Calculations on Ag1 Li5 O8 P2 (Pm) with DFT (r2SCAN) yield an incompressibility of 75 GPa.